First-principles data

HSE06 predicts that a Mg-for-Si substitution neighboring a S-for-C substitution in 4H-SiC [P6_3mc, no. 186] (4H polytype, charge +1, spin 1/2, on the quasi-cubic site of C and the quasi-cubic site of Si, about C1 symmetry, nucleus: S with 3 Si at 2.16 to 2.17 Å and 1 Mg at 2.36 Å, part of the defect, 3.29 Å from the atom with the most spin) (remark: the isotropic part lacks core polarization) has a ³³S A-tensor eigenvalue with the smallest absolute value of -2.46 MHz, an intermediate-magnitude principal value of the ³³S hyperfine tensor of -4.11 MHz and a largest-magnitude principal value of the ³³S hyperfine tensor of -4.31 MHz.

HSE06 gives a Li-for-Al substitution neighboring a S-for-N substitution in AlN (charge +2, spin 3/2, about C3v symmetry, nucleus: S with 3 Al at 2.27 Å and 1 Li at 2.30 Å, part of the defect, 2.98 Å from the atom with the most spin) (remark: the ground state is unsure; the isotropic part lacks core polarization) a ³³S A-tensor eigenvalue with the smallest absolute value of 22.5 MHz, an intermediate-magnitude principal value of the ³³S hyperfine tensor of 22.5 MHz and a largest-magnitude principal value of the ³³S hyperfine tensor of 31.3 MHz.